| Crystal | System | Theory | Remark | Result |
|---|---|---|---|---|
| H added to a Si vacancy near the interface of amorphous SiO$_{2}$ on amorphous InGaZnO$_{4}$ | 1.8 Å into the amorphous SiO2 from interface 1 | HSE | one site in one model; includes a wider rearrangement of the stack; not checked against measurements | binding energy E$_{b}$ referenced to an isolated H atom, positive for a bound state, with the defect charge unchanged at +1 5.37 eV; binding energy E$_{b}$ referenced to an isolated H atom, positive for a bound state, with the defect charge unchanged at 0 4.60 eV; binding energy E$_{b}$ referenced to an isolated H atom, positive for a bound state, with the defect charge unchanged at -1 5.04 eV; binding energy E$_{b}$ referenced to an isolated H atom, positive for a bound state, for the Fermi level at the middle of the amorphous InGaZnO$_{4}$ band gap 5.37 eV |
| Mg on Ga's site with added H near the interface of amorphous Al2O3 on β-Ga2O3(-201) | 2.2 Å into the β-Ga2O3 from interface 1 | HISS | one site in one model; its depth differs with its charge; not checked against measurements | binding energy E$_{b}$ referenced to an isolated H atom, positive for a bound state, with the defect charge unchanged at 0 5.15 eV; binding energy (positive if bound) relative to a free H atom (Fermi level at the VBM of β-Ga2O3) 5.15 eV; binding energy (positive if bound) relative to a free H atom (Fermi level at mid-gap of β-Ga2O3) 4.00 eV; binding energy (positive if bound) relative to a free H atom (Fermi level at the CBM of β-Ga2O3) 1.32 eV |
| near-interface N vacancy with incorporated H in the Si$_{3}$N$_{4}$/Si(001) stack | 2.1 Å into the amorphous Si3N4 from interface 1 | r²SCAN | one site in one model; includes a wider rearrangement of the stack; the defect moves or rebonds away from this site; not checked against measurements | binding energy E$_{b}$ referenced to an isolated H atom, positive for a bound state, with the defect charge unchanged at 0 5.07 eV; binding energy E$_{b}$ referenced to an isolated H atom, positive for a bound state, with the defect charge unchanged at -1 4.13 eV; E$_{b}$ vs. free H atom (E$_{F}$ at Si midgap, positive if bound) 5.07 eV; binding energy referenced to a single H atom in vacuum (n-type limit with E$_{F}$ at the Si CBM, positive for exothermic binding) 5.07 eV |
| tungsten substituting for gallium together with added hydrogen near the amorphous HfO$_{2}$/amorphous InGaZnO$_{4}$ interface | 1.4 Å into the amorphous InGaZnO4 from interface 1 | HSE | one site in one model; includes a wider rearrangement of the stack; not checked against measurements | binding energy E$_{b}$ referenced to an isolated H atom, positive for a bound state, with the defect charge unchanged at +3 2.03 eV; binding energy E$_{b}$ referenced to an isolated H atom, positive for a bound state, with the defect charge unchanged at +2 2.95 eV |